First-principles data

Task: estimate the harmonic transition-state theory on rev-vdW-DF2 result for SiCl3(ads) → SiCl2(ads) + Cl(ads) on Si-terminated NbSi2(10-12) (remark: this method missed its lab check on barriers).
Answer: log₁₀ of the forward rate constant k_f (s⁻¹) at 200 °C 11.2, log₁₀ of the forward rate constant k_f (s⁻¹) at 300 °C 11.4, log₁₀ of the forward rate constant k_f (s⁻¹) at 400 °C 11.6 and base-10 logarithm of the per-site reverse rate constant in s⁻¹ at 300 °C and unit coverages 7.9

Task: estimate the harmonic transition-state theory on RPBE//rev-vdW-DF2 result for the reaction cyclo[C(CCH2)CCHCHCH]* → cyclo[CCCHCHCH]* + CH2C* on Si-terminated NiSi2(111).
Answer: log₁₀ of the forward rate constant k_f (s⁻¹) at 200 °C -3.6, log₁₀ of the forward rate constant k_f (s⁻¹) at 300 °C -0.7, log₁₀ of the forward rate constant k_f (s⁻¹) at 400 °C 1.4 and base-10 logarithm of the per-site reverse rate constant in s⁻¹ at 300 °C and unit coverages 5.0

Q: What does harmonic transition-state theory on optB88-vdW//rev-vdW-DF2 give for the reaction Rh(MeCp)* → Rh* + (MeCp)* on Rh(111) (remark: the same calculation in rev-vdW-DF2 missed its lab check on barriers; DFT didn't follow the whole path)?
A: The log₁₀ of the forward rate constant k_f (s⁻¹) at 200 °C is 1.7, the log₁₀ of the forward rate constant k_f (s⁻¹) at 300 °C is 3.4, the log₁₀ of the forward rate constant k_f (s⁻¹) at 400 °C is 4.6 and the base-10 logarithm of the per-site reverse rate constant in s⁻¹ at 300 °C and unit coverages is 6.1.

Task: estimate the harmonic transition-state theory on RPBE//rev-vdW-DF2 result for the reaction CH2CHCHCH* → CH2CHCCH* + H* on Ru(10-15).
Answer: log₁₀ of the forward rate constant k_f (s⁻¹) at 200 °C 10.0, log₁₀ of the forward rate constant k_f (s⁻¹) at 300 °C 10.5, log₁₀ of the forward rate constant k_f (s⁻¹) at 400 °C 10.9 and base-10 logarithm of the per-site reverse rate constant in s⁻¹ at 300 °C and unit coverages 5.9